Calculated properties

amorphous 1:2:1 indium-gallium-zinc oxide, Zn atom (bonded to 4 O; 3.44 Å from the defect) (the lower in coupling of 2 such) at interstitial H (charge -1; as H on metal; nearest metals Ga at 1.6 Å, In at 2.1 Å, Zn at 2.9 Å, Zn at 3.4 Å and Zn at 3.4 Å)
functional: LAK on r2SCAN geometries
remark: such values missed their lab check; a learned potential made the glass; usually not the lowest form at this charge; includes a lasting rearrangement of the glass
electric quadrupole interaction constant C_Q(⁶⁷Zn): -32.8 MHz